Calculated properties

We ran r²SCAN+rVV10 on a surface Ni atom (bonded to 4 Si, and to C and Al of the adsorbate; 0.2 Å above the adsorbate-free surface's top heavy atom) beside reacted AlEt3 (split into C4H10Al (on Ni) and C2H5 (on Si)) on bare NiSi (010) substrate (Pnma axes, b < a, c) (surface coverage 0.89 nm⁻²) (remark: the thin slab distorts; the surface is metastable, as it has a lower form; other products may be lower) and found that its min. Ni-Si bond distance is 2.26 Å, its longest Ni-Si bond distance is 2.40 Å, its surface–adsorbate Ni–C bond length is 2.22 Å and its surface–adsorbate Ni–Al bond length is 2.32 Å.